Calculated properties

[DFT-PBEsol] Mg-doped polar orthorhombic ZrO₂ (Pca2₁) with Mg on 3.12% of cation sites and charge-compensating vacancies on 1.56% of O sites, (111) film, ε_xx = ε_yy = -1%, single SQS cell (Zr₃₁MgO₆₃) (remark: not checked against measurements): calculated VBM–CBM gap (counting any defect levels) = 3.59 eV
[r2SCAN+rVV10] w-MgTe with a 180° domain wall on (31-40), IDB* with kinks 3.5 u.c. apart, migration step = shift of the existing kinks, -3% biaxial strain ⊥ c (remark: not checked against measurements; small changes of the gap are unreliable): calculated VBM–CBM gap (of a single domain, on the supercell's k-mesh) = 3.09 eV, calculated VBM–CBM gap (with the walls, on the supercell's k-mesh) = 3.13 eV, VBM position relative to the single-domain VBM = 0.00 eV, ΔE_c relative to a single domain = 0.04 eV